First-principles data

crystal, symmetry, case, method, remark, formation enthalpy [eV]
hexagonal Ta₄NbN₅, P6̄m2, "neutral Nb-on-Ta antisite (Nb_Ta) (site 2 of 2), supercell size: 40 atoms, reference: pure elements", r2SCAN, -, -0.1
sederholmite (nickel(II) selenide), -, "neutral Ni-on-Se antisite (Ni_Se), 32-atom host supercell, Ni-rich regime", PBEsol, -, 1.0
hexagonal silicon carbide, P6₃/mmc, "neutral C vacancy (V_C), 48-atom host supercell, Si-rich regime", PBE, -, 1.6
rhombohedral Pb₅Sb, R32, "neutral Pb-on-Sb antisite (Pb_Sb), 24-atom host supercell, Pb-rich regime", SCAN, doubtful: it includes the strain energy of another functional's geometry, 0.0